WC run on ScZrBi (space group P4/nmm) finished: average DOS within approximately ±0.2 eV of the Fermi level = 0.920 states/eV per atom
HSE06 run on ordered Ta₀.₅Nb₀.₅Pd₂ (space group Pmmm) finished: average DOS within approximately ±0.2 eV of the Fermi level = 0.485 states/eV per atom
HSE06+D3(BJ) run on Sn3S2Se4 (space group P3m1), -0.5% uniaxial strain along [0001] finished: lowest zone-center optical phonon frequency (negative if imaginary) = 25.50 cm⁻¹
r²SCAN+rVV10 run on ScGeSbTe₄ (space group R3m), -1.5% biaxial strain in the (0001) plane (remark: without LO-TO splitting) finished: highest optical phonon frequency at Γ = 254 cm⁻¹
r2SCAN run on ordered In₀.₂Ga₀.₈P₀.₄As₀.₆ (space group R3m), +1.2% biaxial strain in the (0001) plane (remark: without LO-TO splitting) finished: highest optical phonon frequency at Γ = 370 cm⁻¹
PET-OMAD-S (machine-learned potential) run on ordered Sc₀.₈In₀.₂N (space group I4/m) (remark: without LO-TO splitting) finished: highest optical phonon frequency at Γ = 550 cm⁻¹
r²SCAN+rVV10 run on BiAgMg (space group P4/nmm) finished: E_form = -0.12 eV/atom
r2SCAN run on Fe5CoTe6 (space group R-3) finished: ρ = 7.574 g cm⁻³, ⟨dNN⟩ = 2.630 Å, unit-cell parameter a = 7.344 Å, lattice parameter c = 15.54 Å, average distance from Co to its 8 nearest neighbors = 2.729 Å, average distance from Fe to its 8 nearest neighbors = 2.725 Å
SCAN+rVV10 run on AuRb₂I (space group Fm-3m) finished: calculated minimum direct band gap = 3.390 eV
r2SCAN run on ordered Sn₂ZnS₁.₅Se₁.₅ (space group P3m1) finished: average electron effective mass = 1.03 m_0
PBEsol run on ordered Ba₅In₀.₅Ga₀.₅ (space group I4/mmm) finished: V/N = 49.9 A^3/atom
MACE-MPA-0 (machine-learned potential) run on ordered Sc₀.₂₅Ga₀.₅Al₀.₂₅N (space group Amm2) finished: Hill-averaged shear modulus GH = 73.19 GPa, modulus of elasticity (Hill average) = 188.7 GPa, ν_VRH = 0.289, longitudinal sound velocity vl (polycrystalline) = 7.333 km/s, polycrystalline transverse sound velocity = 3.996 km/s, Debye temperature ΘD from the average sound velocity = 577.9 K